At the DFT-PBE level, Ti4H5 in P-42m (-1.5% biaxial strain in the (001) plane) shows a N(E) within ~0.2 eV of EF of 0.579 states/eV per atom, a strain energy of 1.636 meV per atom and a mean in-plane stress (negative in compression) of -1.995 GPa. According to PET-OMat-S+D3(BJ) (machine-learned potential), ordered Mo₀.₇₅W₀.₂₅S₂ in No. 44 (biaxially strained by +2% in the (010) plane, cell otherwise fixed) has a strain energy of 11.64 meV per atom and a mean in-plane stress (negative in compression) of 5.112 GPa.